{"formula": "rhodium aluminide", "sg": "P63/mmc, No. 194", "xc": "PBEsol", "stiffness matrix element C13 [GPa]": 153.9, "stiffness matrix element C33 [GPa]": 361.4, "stiffness matrix element C44 [GPa]": 61.98, "Voigt-Reuss-Hill Poisson ratio ν_VRH": 0.325, "longitudinal wave velocity of the polycrystalline aggregate [km/s]": 6.078, "v_t (polycrystal) [km/s]": 3.097}